DFT results

Within PBEsol ΔSCF on r2SCAN+rVV10 geometries, an N atom (bonded to 2 C, and to Ti of the surface) of intact adsorbed pyridine on anatase TiO2(101) fluorinated to 5.2 terminal and 5.2 bridging F per nm² (adsorbate coverage of 0.86 per nm²) (remark: its lab check passed, but had no case like this) is found to have a core-level N 1s binding energy (from the vacuum level of the adsorbate-free surface, calibrated to one measured line) of 406.04 eV.